loss of one H atom from adsorbed SiH4 to the Ni/Si-terminated NiSi(111) surface, leaving SiH3* and H* / RPBE//rev-vdW-DF2 (remark: the saddle is mainly another motion than the bond's breaking; the reactant is unbound in this method, so this means little) / activation barrier from the adsorbed reactant: 0.25 eV
initially bare Si0.5Ge0.5(100), with buckled dimers (p(2×2)), after adsorbing 3.3 HF per nm², reaction HF(g) → HF(surface, split or whole), 1.23 nm^2 surface supercell / RPA@PBEsol//r2SCAN+rVV10 (remark: r2SCAN+rVV10 missed its lab check on metals; one random arrangement of the alloy) / mean reaction energy (from zero up to this coverage): -2.53 eV
gas-phase reaction e + ClF → F⁺ + Cl + 2e / PBE0-D3(BJ)//ωB97X-D3(BJ) (remark: not checked against measurements) / thermochemical threshold energy at 0 K: 19.97 eV
pristine Cu(111), Si2Cl6 adsorbed on a full inhibitor layer of butanethiol (bound by BuSH → C4H9S* + ½ H2; 6.1 per nm²), in-plane cell area 1.48 nm², pressure of the gas 10 Pa / transition-state theory on rev-vdW-DF2//r2SCAN+rVV10 (remark: not checked against measurements; with estimated vibrations) / log10 of the equilibrium fractional coverage by the intact molecule, ignoring reactions (400 °C): -11.3
initially bare InP(110), after adsorbing 1.4 F per nm², reaction F(g) → F(surface), 1.47 nm² cell / HSE06//r2SCAN+rVV10 (remark: r2SCAN+rVV10 missed its lab check on metals) / mean reaction energy (from zero up to this coverage): -3.78 eV
gaseous SiH2(OMe2), name: (dimethyl ether)dihydridosilicon / ωB97X-D3(BJ) / Si-H distance (center to ligand): 1.529 Å / Si-O distance: 1.990 Å / H-Si-H angle: 93 degrees / H-Si-O angle: 89 degrees
(111) surface of silicon with every outermost atom terminated by a single hydrogen atom, etch step (*Si)GeBr3 + HCl(g) → *SiH + GeBr3Cl(g) (HCl breaking the last Ge-Si back bond), supercell cross-section 1.15 nm² / transition-state theory on HSE06-D3(BJ)//r2SCAN+rVV10 (remark: r2SCAN+rVV10 missed its lab check on barriers) / log10 of the rate of crossing the barrier in s⁻¹ (from the gas at 1 Torr, per free site, 25 °C): -36.4 / log10 of the rate of crossing the barrier in s⁻¹ (from the gas at 1 Torr, per free site, 250 °C): -19.5 / log10 of the rate of crossing the barrier in s⁻¹ (from the gas at 1 Torr, per free site, 600 °C): -10.4 / log10 of the rate constant of crossing the barrier in s⁻¹ (from the adsorbed state, 25 °C): -31.6 / log10 of the rate constant of crossing the barrier in s⁻¹ (from the adsorbed state, 250 °C): -13.1 / log10 of the rate constant of crossing the barrier in s⁻¹ (from the adsorbed state, 600 °C): -3.2
Si_Ta in TaSi2(10-12) (Si termination, depth 3.3 Å) / BEEF-vdW on rescaled rev-vdW-DF2 geometries (remark: the same calculation in rev-vdW-DF2 missed its lab check on pure metals; metastable, as a structure with a displaced host atom lies lower) / substitution energy (Si taken from solid Si, Ta returned to solid Ta): 3.57 eV / segregation energy (from the like site 4.2 Å deep, negative if this site is favored): -0.48 eV